Ni$_{2}$NbAl(100) (Fm$\bar{3}$m), terminated by half a plane of Ni over NbAl by r²SCAN → work function 4.53 eV
ferric titanate(100) (Cmcm), terminated by Fe$_{2}$TiO$_{5}$ over Fe$_{2}$TiO$_{5}$ by r2SCAN+U → filled surface states above valence top 0.17 eV, tensile surface stress averaged over directions 2.3 N/m